{"formula": "Au(100) on a LiF(100) substrate, lattice match 2", "xc": "r2SCAN+rVV10", "shortest nearest-neighbor distance across the interface [Å]": 2.91, "interface dipole potential [eV]": 0.749}
{"formula": "Pnma ZrPtGe(001) on R-3m NaYS2(0001)", "xc": "r2SCAN+rVV10", "shortest nearest-neighbor distance across the interface [Å]": 2.54, "interface dipole potential [eV]": 3.23}